We ran r²SCAN on KCaRh4As4 [Cmmm] and found that its width of the hyperbolic range of photon energy is 0.00 eV, its chroma C* is 5, its lightness L* is 73, its redness a* is -3, its yellowness b* is 4 and its least plasma energy over polarisations is 3.29 eV.
When CaCu$_2$Al$_3$ [P6/mmm, hexagonal] is calculated with r²SCAN, the width of the hyperbolic range of photon energy is 0.00 eV, the chroma C* is 2, the lightness L* is 84, the redness a* is 0.00, the yellowness b* is 2 and the least plasma energy over polarisations is 5.53 eV.